Computed values

| Crystal | Case | Functional | Shortest bond length from Pb to the ligand's carboxyl O [Å] | Longest bond length from Pb to the ligand's carboxyl O [Å] | Shortest bond length from Pb to water [Å] | Longest bond length from Pb to water [Å] |
|---|---|---|---|---|---|---|
| aqueous [Pb(C₂HO₄)(H₂O)₂]⁺ ion | distorted seesaw, singlet, ligand bound by 2 carboxyl O, protonated at carboxyl O; ligand, in any protonation state: oxalate | B3LYP-D4/C-PCM with no outer waters | 2.397 | 2.627 | 2.481 | 2.546 |